DFT results

1. InGa<sub>4</sub>Al<sub>3</sub>As<sub>8</sub> (Pm), Cd substitutional on Ga (site 4 of 4), 1-in-16 replacement: DFT (r2SCAN) a 7.031 Å, unit cell dimension b 4.048 Å, cell length c 13.47 Å, doped-site bond distance d<sub>avg</sub>, averaged over the 4 nearest neighbours 2.608 Å, change in cell volume per atom 0.574 %